DFT results

| Compound | Space group | Functional | Remark | Net magnetic moment [μB per atom] |
|---|---|---|---|---|
| HfZr2Co6Sn3 | Immm | DFT (PBEsol) | - | 0.50 |
| Sr2MnZnO2Te2 | Cm, no. 8 | r2SCAN meta-GGA | - | 0.00 |
| MnNi5 | P2/m, no. 10 | HSE06 hybrid DFT | - | 1.31 |
| CsCuAlF6 | C2 | DFT (PBEsol) | - | 0.11 |
| RuTaO4 | I41md, no. 109 | AM05 | doubtful: the smearing may have much effect on the result | 0.04 |
| LiOsCl6 | P-1, no. 2 | HSE06 hybrid DFT | - | 0.00 |
| CaMgVI6 | P312, no. 149 | r²SCAN+rVV10 | - | 0.33 |
| MnN | I4/mmm, no. 139 | optB88-vdW | - | 0.00 |